Computed values

| compound | case | functional | remark | ¹¹⁵In quadrupole coupling C_Q (eQV_zz/h) [MHz] |
|---|---|---|---|---|
| reduced-density amorphous InGaZnO4 (ρ = 5.24 g cm⁻³) | In atom (bonded to 5 O; to 6 O without the defect; 2.32 Å from the defect) at an O vacancy holding one H (charge +1; as H on metal; the missing O was bonded to 2 In and 1 Ga; nearest metals Ga at 1.8 Å, In at 2.3 Å, In at 2.4 Å, Ga at 3.3 Å and In at 3.4 Å) | HSE06 on r2SCAN geometries | such values missed their lab check, which had only other elements; a learned potential made the glass | -196 |